First-principles data

According to LAK, TaFe2B4 in Immm has an electronic density of states near the Fermi level (within about 0.2 eV) of 0.418 states/eV per atom, an electron spin polarization in an energy window around EF of -43.04 % and a maximum local spin moment of 2.295 μB.
As measured, Ge (Fd-3m) has a bulk modulus of 76 GPa (isotropic aggregate from single-crystal data). At the MACE-MPA-0 (machine-learned potential) level, hexagonal-diamond germanium in P63/mmc, no. 194 shows an incompressibility of 77 GPa.
According to PET-OMat-S (machine-learned potential), ThCr2Si2-type Pd2BaAs2 has an atomic volume of 21.6 Å³ per atom.
According to r2SCAN, AlCrNbC in P-6m2, no. 187 (+0.8% biaxial strain in the (11-20) plane) has an atomic volume of 13.0 Å³ per atom.
At the PBE level, ZnCu2Ni in P4/mmm, no. 123 (-1.5% uniaxial strain along [001]) (remark: without LO-TO splitting) shows a highest optical phonon frequency at Γ of 247 1/cm.
At the LDA level, Nb3Sb in Pm-3n shows an electronic density of states near the Fermi level (within about 0.2 eV) of 0.608 states/eV per atom.
According to PBEsol+D3(BJ), ordered Cd0.5Zn0.5S in P-4m2, no. 115 has a theoretical lowest direct band-gap energy E_dir of 1.442 eV.
According to r2SCAN, NiCuIn2 in C2/m has a formation energy of -0.16 eV atom⁻¹.